Simulation summary

indium metal (In) (space group Fm-3m, #225), (001) slab, 16.4 Å film by PBEsol -> E_vac − E_F 4.0 eV [expt.: In (phase not stated): work function = 4.12 eV (polycrystal or average over low-index faces)]